Simulation summary

r2SCAN predicts that Zr2Co3Ni [R-3m] ((10-10)-plane biaxial strain: +1.5%) has a V/N of 13.7 Å^3/atom.